Computed values

| crystal | space group | system | expt. | method | remark | result |
|---|---|---|---|---|---|---|
| Sc2AlN3 | I4/mmm | (110) surface, 8.8 Å film | - | r²SCANh | - | electron affinity χ 2.26 eV |
| Cr2 Cs3 F12 V1 | Amm2 | - | - | PBE | doubtful: it includes the strain energy of another functional's geometry | ΔH_mix relative to CsVF4 (P-62m) and CsCrF4 (P-62m) 1.187 meV per atom |
| ilmenite NaSbO3 | R-3 | (11-20) surface, 5.3 Å film | - | PBEsol | - | electron affinity χ 4.48 eV |
| Al2 Ga3 In1 N6 | P3m1 | substitutional Hg on the Al site (Hg_Al) (site 1 of 2), 1 in 6 | - | PBEsol | doubtful: the moment doesn't fit the electron count, so bands are partly filled on this k-mesh | total spin moment per cell 0.752 Bohr magnetons; largest atomic spin magnetic moment 0.089 Bohr magnetons |
| C3 Ge1 Si8 | Pm | - | - | PBEsol | - | ΔHf 0.35 eV/atom |
| ordered LaGa0.5Al0.5O3 | R-3 | (11-20) surface, 10.8 Å film | - | LDA | - | valence band maximum below the vacuum level 6.56 eV |
| rock salt MgO | - | (110) surface, 13.5 Å film | MgO (Fm-3m): mean surface energy = 1 J/m² (298 K, in vacuum or inert gas) | LDA | - | surface energy per unit area 2.72 J m-2 |
| sulvanite-type Cu3TaS4 | P-43m | substitutional Cl on the S site (Cl_S), 1 in 16 | - | SCAN | - | total spin moment per cell 1 Bohr magnetons; largest atomic spin magnetic moment 0.445 Bohr magnetons |